Computed values

Q: What does r2SCAN+rVV10 give for the reaction Si-H + HF → Si-F + H2 of one molecule with one Si-H bond in hydrogenated amorphous silicon, with 10% H (modelled as H12Si108) (at one 1.5 Å bond picked for a low product, with the attacked Si bonded to 1 H and 3 Si, and the leaving H to 1 Si, with the molecule beside it, before it reacts) (remark: a learned potential made the glass)?
A: The distance from the attacked Si to the leaving H is 1.52 Å, the distance from the attacked Si to the molecule's F is 3.56 Å, the distance from the molecule's F to the transferred H is 0.96 Å and the distance from the leaving H to the transferred H is 1.41 Å.

Q: What does PW6B95-D3(BJ)//ωB97X-D3(BJ) give for the gas-phase ligand exchange Ru(C2H5)Cp(CO)2 + AlI3 → RuCpI(CO)2 + Al(C2H5)I2 (remark: not checked against measurements)?
A: The reaction enthalpy at 298 K is -8.2 kJ/mol.

Q: What does transition-state theory on rev-vdW-DF2//r2SCAN+rVV10 give for the reaction RuO4 → RuO4* (in which the surface's Si-N bond parts) at a full inhibitor layer of methanesulfonic acid (bound by MeSO3H + NH2* → CH3SO3* + NH3; 3.4 per nm²), less one molecule per cell, on amorphous Si3N4 surface with 4.3 NH2 nm⁻² and 4.3 NH nm⁻² (1.16 nm² supercell, gas pressure 10 Pa) (remark: not checked against measurements; a structure isn't fully relaxed; from a constrained structure, not a true saddle; its edge-sharing tetrahedra may be unusually reactive; one patch of a glass that a learned potential made; the slab has a lower form; with estimated vibrations)?
A: The log10 of the rate constant of the reaction from the adsorbed state in s⁻¹ (250 °C) is -21.7.

Task: estimate the PBE0-D3(BJ)//ωB97X-D3(BJ) result for the gas-phase ion-pair formation e⁻ + Re(O)Me → ReO⁻ + CH3⁺ + e⁻ (remark: not checked against measurements).
Answer: thermochemical threshold energy at 0 K 11.80 eV

Q: What does HSE06 (relaxed in HSE06) give for fluorine substituting for oxygen in amorphous gallium zinc oxide with Ga:Zn = 5:1 (O site with bond lengths of 1.90, 1.92 Å (O–Ga) and 2.01, 2.12 Å (O–Zn) before defect formation, εF at the CBM, μ = ½E(F2) and ½E(O2)) (remark: a learned potential made the glass; not checked against measurements; one site in one model)?
A: The formation energy (charge +1) is 0.17 eV.

Q: What does RPBE//rev-vdW-DF2 give for the reaction N(CH3)2* → CH3NCH2* + H* on Sc/Si-terminated ScSi(010) (axes c < a < b)?
A: The activation barrier from the adsorbed reactant is 1.15 eV.

Q: What does rev-vdW-DF2 give for the elementary step CH3CHO* + * → CH2CHO* + H* on Mo(110) (remark: not checked against measurements)?
A: The reaction energy (each species adsorbed separately) is -0.51 eV.

Task: estimate the r2SCAN+rVV10 result for an N atom (bonded to 2 C and Hf, and to Ru of the surface; one of 3 alike) of intact adsorbed Hf(NMe2)4 on bare Ru(0001) (coverage 0.99 per nm²).
Answer: shortest bond length N-C 1.46 Å, longest bond length N-C 1.47 Å, bond length N-Hf 2.14 Å, bond length N-Ru (to the surface) 2.22 Å and height above the adsorbate-free surface's top heavy atom 2.3 Å